{"formula": "Na3LiI4", "sg": "Pm-3m", "xc": "PBE+D3", "remark": "doubtful: the cell and its end members may not have kept one structure", "enthalpy of mixing ΔH_mix from the Fm-3m end members NaI and LiI [meV/atom]": 15.95}